Computed values

formula & space group & functional & E_f [eV/atom] \\
\hline
SrAg₄Ga₈ & I4/mmm & r2SCAN & -0.09 \\
Ba8Cr7SbF40 & P1 & r2SCANh & -3.65 \\